First-principles data

formula; symmetry; case; theory; remark; result
gaseous TePh2; -; name: diphenyltellurium; binary-encounter-Bethe (BEB) theory on G0W0 levels//ωB97X-D3(BJ); not checked against measurements; E(σ_max) for electron-impact ionization 67 eV
the gas-phase abstraction Rh(Me-amd)(CO)2 + O → Rh(CH3NC(CH2)NCH3)(CO)2 + OH; -; Me-amd: N,N'-dimethylacetamidinate; transition-state theory with Eckart tunneling on PBE0-D3(BJ)//ωB97X-D3(BJ); "not checked against measurements; overstated, as the saddle lies below the reactants"; "log10 k at 100 °C (high-pressure limit, k in cm³ molecule⁻¹ s⁻¹) -9.9; log10 k at 200 °C (high-pressure limit, k in cm³ molecule⁻¹ s⁻¹) -10.6; log10 k at 300 °C (high-pressure limit, k in cm³ molecule⁻¹ s⁻¹) -11.0; log10 k at 400 °C (high-pressure limit, k in cm³ molecule⁻¹ s⁻¹) -11.3"
dissociation of adsorbed BH3 into adsorbed BH2 and H on Rh(100); -; -; r2SCAN+rVV10//rev-vdW-DF2; not checked against measurements; surface reaction energy ΔE, each adsorbate in its own cell -0.56 eV
rutile (TiO2); -; substitutional iron on the titanium site (Fe_Ti), charge -1, spin 5/2, about D2h symmetry, nucleus: Ti with 6 O at 1.90 to 2.05 Å, 3.51 Å from the atom with the most spin, mean of 4 alike; HSE06 hybrid DFT; hardly checked against measurements for such a metal; "⁴⁷Ti hyperfine matrix eigenvalue with the smallest absolute value -0.22 MHz; ⁴⁷Ti hyperfine matrix eigenvalue with the second-largest absolute value -0.32 MHz; ⁴⁷Ti hyperfine matrix eigenvalue with the largest absolute value -0.67 MHz; a_iso^core(⁴⁷Ti) 0.12 MHz"
Si(100)-(2×1), with one F on each dimer atom; -; one impact of a neutral 25 eV Cl atom, incident along the normal, on a line that passes 1.31 Å from Si 2.5 Å below the top and 0.63 Å from Si 3.9 Å below the top, slab at 0 K; RPBE on r2SCAN geometries; "not checked against measurements; not converged with the k-mesh; one trajectory, not a mean"; energy of the relaxed slab containing the Cl, plus the ejecta at rest, minus that of the untouched slab and the free projectile 3.08 eV
α-cristobalite SiO2(101) surface with 4.9 single silanol groups per nm²; -; "N atom (in C6H18MoN3; bonded to 2 C and Mo; accepting an H bond from O; one of 3 alike) of the adsorbed product of the step O-H* + Mo(NMe2)4 → O-Mo(NMe2)3* + HNMe2, coverage 0.61 per nm²"; HSE06 ΔSCF on r2SCAN+rVV10 geometries; "not checked against measurements; the product may have lower forms"; ΔE_B(N 1s) vs. N bonded to 2 C and Mo in gas-phase Mo(NMe2)4 0.72 eV
Al; #225; H_i–H_i defect pair, 108-site supercell, 3.61 Å apart, sharing 1 host neighbour, each H beside 4 Al; PBEsol on rescaled r2SCAN geometries; not checked against measurements; pair binding energy (positive when binding is favorable) -0.023 eV
AlGa3P4; #215; substitutional tin on the phosphorus site (Sn_P), an ordered alloy, with the pure elements as reservoirs; HSE06 hybrid DFT; not checked against measurements; "energy of defect formation with the Fermi level at the gap centre 2.62 eV; thermodynamically stable charge state at E_F = E_VBM + E_g/2 -1 e; formation energy in the +1 charge state with the Fermi level at the valence band maximum 2.64 eV; formation energy in the 0 charge state with the Fermi level at the valence band maximum 3.03 eV; formation energy in the -1 charge state with the Fermi level at the valence band maximum 3.77 eV"
gas-phase oxidative-addition pathway from IrCl3 + SiH2Cl2 to IrH(SiHCl2)Cl3; -; -; PW6B95-D3(BJ)//ωB97X-D3(BJ); "the same calculation in ωB97M-V missed its lab check on activation energies; strong spin-orbit coupling is left out"; enthalpy of the activated complex at 298 K relative to the separated-reactant asymptote (triplet route, elementary step 1 of 2) -35.7 kJ mol⁻¹
SiO2/GaN(1-100) stack; -; "Si atom (bonded to 3 O at 1.62 to 1.66 Å and 1 Si at 2.44 Å; 1.4 Å from the defect's centre; 5.7 Å into the amorphous SiO2 from the interface) at an O vacancy (charge 0; 5.5 Å into the amorphous SiO2 from the interface) in a stack"; r2SCAN ΔSCF on HSE06 geometries; "atoms' shifts narrowly missed their lab check; one small model of the interface; the frozen core made Si's shifts 12% too large in test molecules"; Si 2p BE shift (reference: mean peak position inside the amorphous SiO2, defect absent) -0.47 eV
regular Ge-Ge bond with an added H atom near the nitrided GeO2/Ge(001) interface; -; 1.1 Å into the Ge from interface 2; HISS; "one site in one model; the passivant doesn't stay bonded at the defect; the defect moves or rebonds away from this site; its depth differs with its charge; not checked against measurements"; energy required to remove H as a free atom with E_F at the bottom of the Ge conduction band 2.23 eV
pseudomorphic Si on Si0.75Ge0.25(001); -; "Si atom (bonded to 3 Si at 2.36 Å and 1 Ge at 2.40 Å; 4.1 Å from the defect's centre; 7.6 Å into the Si0.75Ge0.25 from the interface) at interstitial H (charge +1; 8.2 Å into the Si0.75Ge0.25 from the interface) in a stack"; PBEsol ΔSCF on HSE06 geometries; "atoms' shifts narrowly missed their lab check; one small model of the interface; the frozen core made Si's shifts 12% too large in test molecules"; "Si 2p BE shift vs. the same atom without the defect 0.23 eV; Si 2p initial-state shift referenced to the same atom without the defect 0.25 eV; final-state contribution to the Si 2p core-level shift relative to the same atom without the defect -0.02 eV"